Be2PN3 (space group No. 36), Si_N center, 4a site (0, 0.35, 0.86), most favorable growth conditions for the defect by r2SCAN with HSE06 band edges (remark: further charges may be stable) -> formation energy with Fermi level in mid gap 8.37 eV